First-principles data

bare NiAl(110), ordered monolayer of the thiol C12H26S (R-SH → RS* + ½ H2, R = dodecyl)
functional: rev-vdW-DF2
remark: not checked against measurements; a small difference, which magnifies errors
differential reaction energy per molecule from 3.46 to 4.33 molecules/nm² (negative = favorable): -1.8 eV